First-principles data

clean RuAl(110), Ru atom (bonded to 6 C, and to 2 Ru and 2 Al of the surface) of intact adsorbed RuCp2, 1.00 nm⁻² coverage
functional: r2SCAN+rVV10
remark: partly dissociated, with a bond stretched by over 18%; at best metastable, as a reacted form is lower
shortest bond length Ru-C: 2.14 Å
longest bond length Ru-C: 2.35 Å
shortest bond length Ru-Ru (to the surface): 2.44 Å
longest bond length Ru-Ru (to the surface): 3.23 Å
shortest bond length Ru-Al (to the surface): 2.55 Å
longest bond length Ru-Al (to the surface): 2.60 Å